First-principles data

Task: estimate the r2SCAN result for Zr₃O (Cmmm).
Answer: bulk modulus 134 GPa

Q: What does r²SCAN+rVV10 give for Na₂MgTe₂ (Ibam)?
A: The bulk modulus is 22 GPa.

Q: What does r²SCAN+rVV10 give for CuGa₂AsS₂ (I4̄m2)?
A: The bulk modulus is 83 GPa.

Q: What does r²SCAN+U give for 9R-barium manganite?
A: The bulk modulus is 118 GPa.

Task: estimate the r2SCAN result for ordered Ba₀.₅Sr₀.₅CeO₃ (Pmc2₁).
Answer: bulk modulus 120 GPa

Task: estimate the PBEsol result for Sc₄NiGe₈ (Pmm2).
Answer: bulk modulus 94 GPa

Q: What does r2SCAN give for MnAl₂Si (P4₂nm)?
A: The bulk modulus is 119 GPa.

Task: estimate the r2SCAN result for Nowotny–Juza lithium zinc arsenide.
Answer: bulk modulus 61 GPa

Task: estimate the r2SCAN result for ReMn₃As₄ (Pm).
Answer: bulk modulus 92 GPa

Task: estimate the r²SCAN+rVV10 result for Pd₅AlI₂ (I4/mmm).
Answer: bulk modulus 40 GPa

Task: estimate the r2SCAN result for NaReF₆ (P4₂/mcm).
Answer: bulk modulus 32 GPa

Q: What does r²SCAN+U give for CuSnF₆ (P1̄)?
A: The bulk modulus is 28 GPa.

Task: estimate the r2SCAN result for HoFe₆Ga₆ (Immm).
Answer: bulk modulus 128 GPa

Q: What does r2SCAN give for Sm₄PdO₇ (P1̄)?
A: The bulk modulus is 149 GPa.

Task: estimate the PBEsol result for LaIrAs (I4₁md).
Answer: bulk modulus 128 GPa

Task: estimate the r2SCAN result for ErNi₄As₂ (P4₂/mnm).
Answer: bulk modulus 165 GPa

Q: What does r2SCAN give for GdIrIn (P-62m)?
A: The bulk modulus is 117 GPa.

Task: estimate the r²SCAN+D4 result for CdSb₄Te₇ (P3̄m1).
Answer: bulk modulus 31 GPa

Task: estimate the r2SCAN result for Zr₂Fe₂Ni₅ (C2/m).
Answer: bulk modulus 176 GPa

Q: What does r2SCAN give for Hf3ZrO (C2/m)?
A: The bulk modulus is 140 GPa.

Task: estimate the r2SCAN result for CaNiRuB₂ (C2/c).
Answer: bulk modulus 143 GPa

Q: What does r²SCAN+rVV10 give for Ba₃BiBO₃ (P6₃/mmc)?
A: The bulk modulus is 49 GPa.

Q: What does r2SCAN give for Ra₃Si₆O₉N₄ (P3)?
A: The bulk modulus is 94 GPa.

Q: What does r²SCAN+rVV10 give for CaAl₂SnAs₄ (I4̄2m)?
A: The bulk modulus is 59 GPa.